Simulation summary

- famatinite-type Cu3AsSe4, (100)-plane biaxial strain: +1.5%, cell clamped out of plane: PBE mean nearest-neighbour distance 2.446 angstrom, smallest first-neighbour distance of selenium 2.431 angstrom, maximum first-shell bond length around selenium 2.529 angstrom
- Mn2HgSi [Pmmm], on the lattice of Mn2HgGe: PBE mean nearest-neighbour distance 2.642 angstrom, average of the 10 shortest interatomic distances from the Si site 2.637 angstrom
- LaNi2Si2 [I4/mmm], on the lattice of LaNi2Ge2: PBEsol mean nearest-neighbour distance 2.529 angstrom, average of the 5 shortest interatomic distances from the Si site 2.420 angstrom
- cubic LaAlO3, (001)-plane biaxial strain: +1.6%, cell clamped out of plane: LDA mean nearest-neighbour distance 2.044 angstrom, smallest first-neighbour distance of lanthanum 2.669 angstrom, maximum first-shell bond length around lanthanum 2.690 angstrom